- gaseous OsCp2, name: bis(cyclopentadienyl)osmium: binary-encounter-Bethe (BEB) theory on G0W0 levels//ωB97X-D3(BJ) (remark: not checked against measurements) 50 eV total electron ionisation (EI) cross-section 32.2 Å², 70 eV total electron ionisation (EI) cross-section 33.3 Å², 100 eV total electron ionisation (EI) cross-section 31.9 Å², 200 eV total electron ionisation (EI) cross-section 24.8 Å², 500 eV total electron ionisation (EI) cross-section 14.4 Å², 1000 eV total electron ionisation (EI) cross-section 8.68 Å²
- the reaction Ru(dmbd)(CO)3* → Ru(dmbd)(CO)2* + CO* on Ru(10-15) precovered with 5.9 CO per nm², 1.69 nm² cell, dmbd: 2,3-dimethylbutadiene: optB88-vdW//rev-vdW-DF2 (remark: the same calculation in rev-vdW-DF2 missed its lab check on clean surfaces' barriers; any barrier to entering the layer is left out; no saddle, and the path may rise further) top of the proposed energy profile, with the gas-phase reactant as the zero of energy -4.01 eV
- wurtzite GaN (P63mc), Ca on Ga's site next to Fe on Ga's site, charge -1, spin 5/2, about Cs symmetry, nucleus: Fe with 4 N at 1.89 to 2.00 Å, part of the defect and with the most spin: HSE06 (remark: transition-metal guests' couplings missed their lab check; the orbital term is left out, and may be large) isotropic component of the ⁵⁷Fe A tensor -15.2 MHz, anisotropic ⁵⁷Fe hyperfine coupling constant b (A∥ = a + 2b) -0.30 MHz
- amorphous InGaZnO4 with a surface OH density of 6.9 nm⁻², band of the antisymmetric W-F stretch of F bonded to W (one mode per cell) at the reacting site after the step O-H* + WF6 → O-WF5* + HF, cell covering 1.2 square nanometres: rev-vdW-DF2 (remark: one small patch, and a learned potential made the glass; the product may have lower forms) mean length of the bonds involved in the stretch 1.920 Å
- rock-salt magnesium oxide, V_O center, total magnetization (μB): 0 for q = +2, 1 for q = +1: r2SCAN (remark: such barriers missed their lab check, and real ones can be far lower) electron capture barrier E_b (classical, CCD, initial charge state q = +2) 1.56 eV, non-radiative electron-capture barrier by Marcus theory, starting from charge state +2 1.54 eV, height of the crossing point above the initial-state minimum in the configuration coordinate diagram, hole capture at q = +1 0.08 eV, hole capture barrier from Marcus theory (initial charge state +1) 0.07 eV
- amorphous ternary oxide containing indium and gallium in a mole ratio of 1 to 5, Ga atom (bonded to 4 O; 3.62 Å from the defect) at interstitial H (charge -1; as a hydroxyl; nearest metals Ga at 2.3 Å, Ga at 2.8 Å, Ga at 2.8 Å, Ga at 2.8 Å and Ga at 3.2 Å): r2SCAN (remark: such values missed their lab check; a learned potential made the glass; the structure isn't a minimum in HSE06; metals trap two of the electrons, and in HSE06 such forms are almost never as stable as charge +1; the sign means little, as η is near 1) ⁷¹Ga NMR quadrupolar coupling parameter C_Q 26.0 MHz, asymmetry parameter η of the electric field gradient tensor 0.94
- HfC (hafnium carbide) (#225), iridium diffusion by exchange with a vacancy, replacing carbon, with a carbon-site vacancy as its partner: r2SCAN (remark: this method missed its lab check) E_a for diffusion at constant c_v 3.17 eV
- SiH2Cl on Si-terminated TaSi2(10-12) with 6.5 I atoms per nm² preadsorbed, 1.53 nm² of surface per periodic cell: rev-vdW-DF2 (remark: this method missed its lab check on clean surfaces; an adsorbed state may be short-lived; the search may have missed a lower arrangement of the layer) E_form (ref. SiH4(g), HCl(g), H2(g)) -0.15 eV, adsorption energy relative to that on the clean surface (positive = destabilized) 1.62 eV
- diffusion of the interstitial B along the Σ5 (310)[001] symmetric tilt grain boundary in fluorite NiSi2: PBEsol (remark: not checked against measurements; a path might leave an antisite behind) ΔE_m ([1-30]) 1.88 eV
- cubic yttrium oxide (#206), Ti_Y center, most favourable atomic arrangement for each defect charge: DD-r2SCAN (remark: not checked against measurements) (0/-) thermodynamic transition level above the valence band edge 5.95 eV, ∂(ε(0/-1) − E_VBM)/∂P 47 meV/GPa, pressure coefficient of E_C − ε(0/-1) -18 meV/GPa
- O_i near the a-Al2O3/1L-MoS2 interface, 2.1 Å into the amorphous Al2O3 from interface 1, bonded to 1 Al + 1 O at charge +2, bonded to 2 Al + 1 H at charge -2, Fermi level at the VBM of monolayer MoS2, against O2 molecules: r2SCAN+rVV10 (remark: one site in one model; the defect moves or rebonds away from this site; not checked against measurements) E_f (q = -1) 2.10 eV, E_f (q = -2) 2.47 eV
- reaction Rh(EtCp)(CO)2* → Rh(cyclo[C(CHCH3)CHCHCHCH])(CO)2* + H* on Rh(111) precovered with 7.6 CO per nm², 1.57 nm² of surface per periodic cell: rev-vdW-DF2 (remark: this method missed its lab check on clean surfaces' barriers) activation energy (E_a) relative to the adsorbed reactant state 0.63 eV, change in transition-state energy from the clean surface, with both energies relative to the gas 0.54 eV
- dangling bond of O3≡Si• type near the SiO2/Si0.5Ge0.5(001) interface (Si0.5Ge0.5 strained to Si), 3.6 Å into the amorphous SiO2 from interface 2, total charge 0, reaction: Si-H + H2O → Si-OH + H2: r2SCAN+rVV10 + transition-state theory with a kT/h prefactor (remark: one path at one site in one model; an end point may not be fully relaxed; not checked against measurements) log10 of the ZPE-corrected forward rate constant in s⁻¹ at 125 °C -4.2, log10 of the ZPE-corrected forward rate constant in s⁻¹ at 400 °C 3.0
- monoclinic gallium oxide, (Ge_Ga–N_O) defect complex, +1 charge state, total spin 1/2, 4-coordinate Ga site (average Ga–O distance 1.84 Å) and 3-coordinate O site (average O–Ga distance 1.87 Å), approximate point group C1: DD-PBE0 on HSE06 geometries total spin population on the Ga atoms -0.01 electrons, total spin population on the Ge atoms 0.00 electrons, total spin population on the N atoms 0.87 electrons, total spin population on the O atoms 0.14 electrons
- wurtzite ZnO (P63mc), Cu on Zn's site next to Si on Zn's site, charge +2, spin 1/2, about C1 symmetry, nucleus: O with 1 Si at 1.64 Å and 2 Zn at 2.07 to 2.09 Å, 2.51 Å from the atom with the most spin: r2SCAN on HSE06 geometries oxygen-17 quadrupole coupling constant (QCC) -2.94 MHz, site spin magnetisation (Voronoi-cell integration) -0.002 electrons
- (2×1) phase of H-covered Ge(001), reaction H* + H* → H2(g) (recombinative desorption) at facing atoms of two dimer rows (Ge-H and Sn-H), cell cross-section 2.56 nm² parallel to the surface: transition-state theory on RPBE//r2SCAN+rVV10 (remark: r2SCAN+rVV10 missed its lab check on barriers) log k (base 10, s⁻¹), 300 °C 1.8, log k (base 10, s⁻¹), 400 °C 3.5, log k (base 10, s⁻¹), 500 °C 4.8
- post-reactive complex for NbH2F3 + SiH4 → NbH3F2 + SiH3F (ligand exchange, gas phase), S = 0: PBE0-D3(BJ)//ωB97X-D3(BJ) (remark: not checked against measurements) enthalpy change from the free reactants at 298 K -23.8 kJ/mol
- zinc-blende SiGe (F-43m), Tc on Si's site, an ordered alloy, charge 0, spin 1/2, about D2d symmetry, nucleus: Ge with 4 Si at 2.40 to 2.41 Å, 6.06 Å from the atom with the most spin, mean of 8 alike: r2SCAN on HSE06 geometries (remark: the isotropic part lacks core polarization) isotropic ⁷³Ge hyperfine constant 0.35 MHz, uniaxial part (A∥ − A_iso)/2 of the Ge-73 hyperfine tensor 0.11 MHz
- amorphous In-Zn oxide (In:Zn = 1:2), O atom (of a hydroxyl; neighbours Zn at 2.01 Å (which has 4 O), Zn at 2.11 Å (4 O), In at 2.21 Å (6 O); H at 0.975 Å; 0.98 Å from the defect) at interstitial H (charge -1; as a hydroxyl; nearest metals In at 2.4 Å, Zn at 2.5 Å, Zn at 2.5 Å, In at 2.6 Å and Zn at 3.4 Å): LAK ΔSCF on r2SCAN geometries (remark: a learned potential made the glass; it may ionize in a larger cell; metals trap two of the electrons, and in HSE06 such forms are almost never as stable as charge +1; without the cell's charged background, about 0.2 eV higher per unit of positive charge) core-electron binding energy shift ΔCEBE of O 1s from the O mean in the defect-free film 1.79 eV
- zircon-type ZrSiO4, In_Si center: HSE06 (remark: this charge state isn't settled) r_min(In–O), charge state q = +3 1.96 Å, displacement of In from the lattice site in charge state +3 1.71 Å, r_min(In–O), charge state q = +2 1.92 Å, displacement of In from the lattice site in charge state +2 1.43 Å, r_min(In–O), charge state q = -1 1.94 Å, displacement of In from the lattice site in charge state -1 0.01 Å
- ZrO2 (amorphous), reaction Zr-O + CH3OH → Zr-OCH3 + H-O of one molecule with one Zr-O bond, a 2.18-Å bond chosen so that the product is low in energy, with 6 O on the attacked Zr and 4 Zr on the leaving O at 100°, 103° and 106° to the bond: r2SCAN on r2SCAN+rVV10 geometries (remark: not checked against measurements; a learned potential made the glass; other bonds change too; the search is unsure in glasses with a metal) pre-reactive complex energy relative to the separated reactants (free molecule and empty glass) 0.85 eV
- bulk HfF4 crystal (C2/c), etch reaction HfF4(s) + 3 NH3(g) → HfF(NH2)3(g) + 3 HF(g): RPBE//r2SCAN+rVV10 (remark: only r2SCAN+rVV10 has a lab check's verdict) net reaction energy per atom removed 4.15 eV
- slab model of the orthorhombic Pca21 HfO2 (100) surface (free-standing, 6 cation layers), c is the polar axis, 1×2 in-plane supercell, bare, 1 Ce on Hf sites per 51 Å² cell, in the outermost cation layer: r2SCAN on r2SCAN+rVV10 geometries (remark: not checked against measurements; includes a lasting rearrangement of the host) solution energy per cerium atom from fluorite CeO2, releasing monoclinic HfO2 -0.324 eV per Ce, doping-induced change in the vacuum level difference (dopant-side surface minus opposite surface) -0.39 eV
- gaseous chlorotrimethylsilane (SiMe3Cl), C atom (bonded to 3 H and Si; one of 3 alike), isolated, in vacuum: CCSD(T) with a fixed core hole on r2SCAN+rVV10 geometries C 1s binding energy shift relative to C bonded to 4 H in gas-phase CH4 -0.70 eV